Simulation summary

bare W(110), tetrakis(dimethylamido)hafnium adsorbed on a full inhibitor layer of trimethylamine (bound by NMe3 → C3H8N* + ½ H2; 3.4 per nm²), 1.48 nm² cell, gas at 10 Pa by transition-state theory on rev-vdW-DF2//r2SCAN+rVV10 (remark: not checked against measurements; with estimated vibrations) -> log10(θ) at adsorption-desorption equilibrium for the intact molecule, 250 °C, reactions ignored -10.2